{"compound": "delafossite AgAlO2", "space_group": "R-3m", "method": "r²SCAN", "onset of strong absorption (10 per μm) [eV]": 3.386, "reflectance at 589 nm [%]": 17.66, "refractive index at 589 nm": 2.450, "extinction coefficient at 589 nm": 0.000, "refractive index at 193 nm": 0.927, "extinction coefficient at 193 nm": 1.136}
{"compound": "Ca2Pb4Se3S3", "space_group": "Pmmm", "method": "HSE06", "onset of strong absorption (10 per μm) [eV]": 2.559, "reflectance at 589 nm [%]": 31.92, "refractive index at 589 nm": 3.594, "extinction coefficient at 589 nm": 0.102, "refractive index at 193 nm": 1.629, "extinction coefficient at 193 nm": 1.864}
{"compound": "Ag2B2SSe3", "space_group": "P1", "method": "PBEsol", "onset of strong absorption (10 per μm) [eV]": 2.519, "reflectance at 589 nm [%]": 32.62, "refractive index at 589 nm": 3.662, "extinction coefficient at 589 nm": 0.061, "refractive index at 193 nm": 2.082, "extinction coefficient at 193 nm": 1.899}
{"compound": "wolframite-type scandium tantalate", "method": "GW (G0W0 from r2SCAN)", "onset of strong absorption (10 per μm) [eV]": 6.287, "reflectance at 589 nm [%]": 12.47, "refractive index at 589 nm": 2.092, "extinction coefficient at 589 nm": 0.000, "refractive index at 193 nm": 3.220, "extinction coefficient at 193 nm": 0.296}